Computed values

ZnSnO3 (space group R32) by HSE → theoretical width of the largest electronic gap close to E$_F$ 3.044 eV, theoretical energy gap between occupied and unoccupied states 3.044 eV; vs expt.: ZnSnO3 (phase not stated): band gap = 3.5 eV (1e+20 carriers per cm³)
MnAlSi (space group Pnma), $\mathrm{Ga_{Al}}$, 1 in every 8 substituted by HSE → theoretical width of the largest electronic gap close to E$_F$ 1.960 eV, theoretical energy gap between occupied and unoccupied states 1.960 eV